{"compound": "zinc telluride", "space_group": "F-43m, No. 216", "system": "(110) face, 12.7 Å slab", "experiment": "surface energy 0.56 J/m² ((110) face, fracture energy, fracture experiments)", "method": "PBE", "remark": "doubtful: it includes the strain energy of another functional's geometry", "surface formation energy [J/m²]": 0.27}